| formula | space group | method | result | experimental value |
|---|---|---|---|---|
| TbAs3S6 | P2_1/m, #11 | r2SCAN+rVV10 | mass density 4.27 g/cm^3; formation energy with respect to competing phases 43 meV per atom | - |
| Y4AsTe3 | Cmmm | r2SCAN+rVV10 | mass density 6.04 g/cm^3; formation energy with respect to competing phases 18 meV per atom; energy of cohesion 5.16 eV/atom; density of states at the Fermi level 0.42 per eV per atom | - |
| VSc3N4 | Cmmm, #65 | r2SCAN | mass density 4.71 g/cm^3; formation energy with respect to competing phases 47 meV per atom; energy of cohesion 6.42 eV/atom; density of states at the Fermi level 0.15 per eV per atom | - |
| Zn9Cu2Ca | I4_1/amd, #141 | r2SCAN | mass density 6.95 g/cm^3; formation energy with respect to competing phases -18 meV per atom; energy of cohesion 2.14 eV/atom; density of states at the Fermi level 0.31 per eV per atom | - |
| Ti2AlN | P63/mmc | r2SCAN | mass density 4.35 g/cm^3; formation energy with respect to competing phases -30 meV per atom; energy of cohesion 5.73 eV/atom; density of states at the Fermi level 0.46 per eV per atom | density 4.31 g/cm³ (hexagonal H phase, 298 K, calculated from lattice parameters) |
| silver antimony diselenide | R-3m, #166 | r2SCAN | mass density 6.75 g/cm^3; formation energy with respect to competing phases 31 meV per atom; energy of cohesion 2.83 eV/atom; density of states at the Fermi level 0.01 per eV per atom | density 6.6 g/cm³ (rhombohedral) |
| cinnabar-type mercury(II) selenide | - | r2SCAN+rVV10 | mass density 8.89 g/cm^3; formation energy with respect to competing phases -157 meV per atom; energy of cohesion 1.98 eV/atom | HgSe (F-43m): cohesive energy 1.82 eV per atom (298 K); HgSe (tiemannite, F-43m): density 8.239 g/cm³ (calculated from X-ray cell) |
| IrCo | P-6m2, #187 | r2SCAN | mass density 16.19 g/cm^3; formation energy with respect to competing phases 11 meV per atom; energy of cohesion 5.89 eV/atom; density of states at the Fermi level 0.72 per eV per atom | - |